compound & symmetry & case & functional & integrated spin magnetization in the atom's Voronoi volume [electrons] \\
\hline
diamond cubic silicon & Fd$\bar{3}$m, cubic & Ir in an interstitial position (Ir$_{i}$), charge 0, spin 1/2, about Cs symmetry, nucleus: Si with 4 Si at 2.33 to 2.37 Å, 2.33 Å from the atom with the most spin & PBEsol on HSE06 geometries & 0.013 \\